First-principles data

| crystal | space group | theory | remark | enthalpy of mixing ΔH_mix from the R3 end members GeCr2VSe6 and GeCr2VS6 [meV/atom] |
|---|---|---|---|---|
| GeCr2VSe4S2 | P1 | BEEF-vdW | doubtful: it includes the strain energy of another functional's geometry | 13.58 |